Simulation summary

| formula | space group | case | theory | remark | result |
|---|---|---|---|---|---|
| Y3Ni8Ag | No. 160 | - | r2SCAN meta-GGA | - | density of states within about 0.4 eV of the Fermi level 0.799 states/eV per atom |
| Ba2MgAg3Sn4 | No. 21 | - | GGA-PBEsol | - | density of states within about 0.4 eV of the Fermi level 0.414 states/eV per atom |
| SbSe | No. 12 | neutral Sb vacancy, 36-atom supercell | HSE06+D3(BJ) | - | calculated gap between filled and empty levels 0.000 eV |
| Mg5NiRh5P | No. 12 | close dopant pair | HSE06 hybrid DFT | doubtful: it includes the strain energy of another functional's geometry | interaction energy of the pair (negative for attraction) 0.084 eV |
| Sr2PdAg(010) slab | No. 11 | film 6.9 angstroms in thickness | r2SCAN meta-GGA | - | work function 2.84 eV |
| SrIr2Ge2 | No. 139 | - | rVV10 | - | density of states within about 0.2 eV of the Fermi level 0.263 states/eV per atom |
| Rh4Co(110) slab | No. 87 | film 12.5 angstroms in thickness | PBEsol+DMFT | - | calculated band gap 0.00 eV |
| Hf4MoPd(101) slab | No. 123 | film 9.4 angstroms in thickness | PBEsol+DMFT | - | calculated band gap 0.00 eV |